Task: estimate the HSE06 + spin-orbit coupling result for CuAsO3 [R-3, #148] (remark: The holes are so heavy that they may hop rather than move in bands, which the calculation assumes).
Answer: undoped Seebeck coefficient (600 K) -566 μV/K and undoped Seebeck coefficient (900 K) -370 μV/K